DFT results

HSE06 + one-dimensional multiphonon theory predicts that the Zn(Hf) defect in HfSiO4 (I4_1/amd) (spin state with total moment 0 μB for defect charge 0 and 1 μB for defect charge -1, metastable form of the defect at charge -1) (remark: a lower electronic state was found; one charge is never the lowest (negative U); one vibration describes it poorly; from an extrapolated curve; such values missed their lab check badly, and real capture can be far faster) has a direct multiphonon electron capture cross-section at 300 K, charge state 0 of 4.3e-16 cm², a direct multiphonon electron capture cross-section at 150 K, charge state 0 of 5.3e-16 cm², a direct multiphonon electron capture cross-section at 450 K, charge state 0 of 4.4e-16 cm², a direct multiphonon electron capture coefficient at 300 K for the defect in charge state 0 of 2e-09 cm³/s and an apparent activation energy for thermally activated electron capture, from σn(T) near 300 K, capture at charge 0 of 0.00 eV. rev-vdW-DF2 gives the band of the skeletal bend at N bonded to two C and two Mo (mixed with the symmetric Mo-N stretch of N bonded to two C and two Mo; rock of CH3 bonded to N; the higher in wavenumber of 2 such; one mode per cell) at the reacting site after the step SiMe3(NMe2) → SiMe3* + NMe2* on Mo(110)-(2×1)-O with O in threefold hollows at half-monolayer coverage (slab model with a cell area of 1.1 nm²) (remark: such values missed their lab check in r2SCAN+rVV10; the product may have lower forms) a harmonic frequency ω of 523 cm-1. r²SCAN gives an O atom (bonded to 1 In, 1 Ga and 1 Zn; 3.73 Å from the defect) at an O vacancy (charge +2; the missing O was bonded to 1 In, 1 Ga and 2 Zn; nearest metals Ga at 2.1 Å, Zn at 2.4 Å, In at 2.6 Å, Zn at 2.8 Å and In at 3.1 Å) in amorphous phase of In-Ga-Zn-O with 2:1:2 cation stoichiometry (remark: not checked against measurements; a learned potential made the glass; includes a lasting rearrangement of the glass; without the cell's charged background, about 0.2 eV higher per unit of positive charge; with the core hole its sign may differ) an O 1s XPS binding energy shift (initial-state approximation) referenced to the mean of all O sites in the defect-free film of -0.58 eV and a defect-induced initial-state shift in the O 1s binding energy of the same atom of -0.04 eV. PBEsol on r2SCAN geometries predicts that W diffusion via vacancies in Ru2Al3 (I4/mmm) (substitutional on the Al site, paired with V_Al) (remark: not checked against measurements) has a vacancy–solute binding energy, positive for attraction of 0.23 eV.